Computed values

compound	space group	case	lab value	functional	result
tetragonal W2TiB2	P4/mbm, No. 127	-	-	HSE06	density of electronic states g(E) within roughly 0.2 eV on either side of the Fermi level 0.158 states/eV per atom
hexagonal ScCu5	P6/mmm, No. 191	-	-	HSE06	bulk modulus B_0 110 GPa
rhombohedral KNbO3	R3m	+1.5% uniaxial strain along [1-100]	unstrained KNbO3 (Amm2): refractive index 2.3	HSE06+BSE	lowest direct exciton binding energy 0.572 eV; photon energy of the first optically allowed exciton resonance 3.792 eV; n(589 nm) with excitonic effects 2.360
CsKIn2O2	Cm	-	-	HSE06	E_form -1.0 eV per atom